Calculated properties

1. Ir (iridium) (space group Fm3̄m), (111) cleavage through a layer of substitutional Os on Ir sites, 3.91 Os per nm² or 1 per 4 primitive cells of the plane, neutral cell, cut between atomic planes 2.22 Å apart: r²SCAN (remark: not checked against measurements) relaxed work of separation (both faces together) 5.21 J/m²
2. ZnS (zinc(II) sulfide) (space group P6₃mc), (101̄0) cleavage, wurtzite structure, cut between atomic planes 2.20 Å apart, with Zn and S outermost on both sides: r2SCAN+rVV10 on r2SCAN geometries (remark: not checked against measurements) relaxed work of separation (both faces together, in the 1×1 cell) 1.271 J/m², rigid work of separation (both faces together, unrelaxed) 2.04 J/m², peak traction (in rigid separation, estimated at r2SCAN's peak opening) 13.8 GPa
3. Fe (iron) (space group Im3̄m), (110) cleavage through a layer of interstitial H, 4.55 H per nm² or 1 per 4 primitive cells of the plane, neutral cell, cut between atomic planes 1.97 Å apart: r2SCAN+rVV10 on rescaled PBEsol geometries (remark: not checked against measurements) relaxed work of separation (both faces together) 5.09 J/m²
4. TiO₂ (titania) (space group P4₂/mnm), (101) cleavage, rutile-type structure, cut between atomic planes 0.97 Å apart, with O outermost on both sides: r2SCAN+rVV10 on r2SCAN geometries (remark: not checked against measurements; may depend on the slab's thickness) relaxed work of separation (both faces together, in the 1×1 cell) 2.97 J/m²
5. WSi2 (space group I4/mmm), cleavage on the (111) plane, C11b structure, cut between atomic planes 0.37 Å apart, with Si outermost on both sides: PBEsol on rescaled r2SCAN geometries (remark: not checked against measurements) relaxed work of separation (both faces together, in the 1×1 cell) 5.44 J/m², rigid work of separation (both faces together, unrelaxed) 5.96 J/m², peak traction (in rigid separation, estimated at r2SCAN's peak opening) 42.1 GPa
6. Ir₃Ta (space group Pm3̄m), (111) cleavage, L12 structure, cut between atomic planes 2.25 Å apart, with Ir and Ta outermost on both sides: r²SCAN (remark: not checked against measurements) relaxed work of separation (both faces together, in the 1×1 cell) 5.86 J/m², rigid work of separation (both faces together, unrelaxed) 6.12 J/m², peak traction (in rigid separation) 44.9 GPa, opening at the peak traction 0.51 Å, rigid work of separation per broken bond 0.84 eV
7. SrO (strontia) (space group Fm3̄m), (211) cleavage, cut between atomic planes 1.05 Å apart, with Sr and O outermost on both sides: PBEsol on rescaled r2SCAN geometries (remark: not checked against measurements; may depend on the slab's thickness) relaxed work of separation (both faces together, in the 1×1 cell) 2.87 J/m²
8. WS₂ (tungsten disulphide) (space group P6₃/mmc), (0001) cleavage, 2H polytype, cut between atomic planes 3.12 Å apart, with S outermost on both sides: r2SCAN+rVV10 (remark: not checked against measurements) relaxed work of separation (both faces together, in the 1×1 cell) 0.397 J/m², rigid work of separation (both faces together, unrelaxed) 0.397 J/m², peak traction (in rigid separation) 1.85 GPa, opening at the peak traction 0.6 Å
9. Bi (space group R-3m), cleavage on the (11-20) plane, A7 structure, with a stepped cut in a cell of 7.85 × 8.69 Å at 108°: r²SCAN (remark: not checked against measurements; may depend on the slab's thickness) relaxed work of separation (both faces together, for the lowest structure found in r2SCAN) 0.845 J/m²
10. PtSi (platinum silicide) (space group Pnma), (001) cleavage, MnP-type structure, axes b < a < c, cut between atomic planes 0.98 Å apart, with Si outermost on both sides: PBEsol on rescaled r2SCAN geometries (remark: not checked against measurements; in r2SCAN the structure is unstable, or nearly so, even before it's strained) relaxed work of separation (both faces together, in the 1×1 cell) 3.42 J/m², rigid work of separation (both faces together, unrelaxed) 3.80 J/m², peak traction (in rigid separation, estimated at r2SCAN's peak opening) 27.3 GPa
11. VC (vanadium monocarbide) (space group Fm3̄m), (110) cleavage, cut between atomic planes 1.47 Å apart, with V and C outermost on both sides: RPBE on rescaled r2SCAN geometries (remark: not checked against measurements; the slab has begun to turn into another phase) relaxed work of separation (both faces together, in the 1×1 cell) 5.45 J/m², rigid work of separation (both faces together, unrelaxed) 6.55 J/m²
12. Cu₃Pt (space group Pm3̄m), (100) cleavage, L12 structure, cut between atomic planes 1.84 Å apart, with Cu and Pt outermost on one side and Cu on the other: PBEsol on rescaled r2SCAN geometries (remark: not checked against measurements) relaxed work of separation (both faces together, in the 1×1 cell) 4.02 J/m², rigid work of separation (both faces together, unrelaxed) 4.05 J/m², peak traction (in rigid separation, estimated at r2SCAN's peak opening) 27.8 GPa
13. Ru (space group P63/mmc), cleavage through a sheet of Rh on Ru sites in the (0001) plane, 3.95 Rh per nm² or 1 per 4 primitive cells of the plane, neutral cell, cut between atomic planes 2.13 Å apart: RPBE on rescaled r2SCAN geometries (remark: not checked against measurements) relaxed work of separation (both faces together) 4.65 J/m²
14. CeO2 (space group Fm-3m), cleavage on the (110) plane, fluorite-type structure, cut between atomic planes 1.92 Å apart, with Ce and O outermost on both sides: PBEsol on rescaled r2SCAN geometries (remark: not checked against measurements; may depend on the slab's thickness) relaxed work of separation (both faces together, in the 1×1 cell) 2.31 J/m²
15. ZrAl₃ (zirconium trialuminide) (space group I4/mmm), (101) cleavage, D023 structure, with a stepped cut in a cell of 8.00 × 9.06 Å at 77°: r²SCAN (remark: not checked against measurements) relaxed work of separation (both faces together, for the lowest structure found in r2SCAN) 3.60 J/m²
16. CuBe (space group Pm3̄m), (111) cleavage, cut between atomic planes 0.77 Å apart, with Cu outermost on one side and Be on the other: r2SCAN+rVV10 on r2SCAN geometries (remark: not checked against measurements) relaxed work of separation (both faces together, in the 1×1 cell) 5.03 J/m², rigid work of separation (both faces together, unrelaxed) 5.50 J/m², peak traction (in rigid separation, estimated at r2SCAN's peak opening) 29.8 GPa